Simulation summary

Pd₃PtGeSi₃ (Pm) by DFT-r2SCAN (remark: doubtful: it includes the strain energy of another functional's geometry) => energy of mixing from Pt4GeSi3 and Pd4GeSi3 in the Pm structure -8.796 meV/atom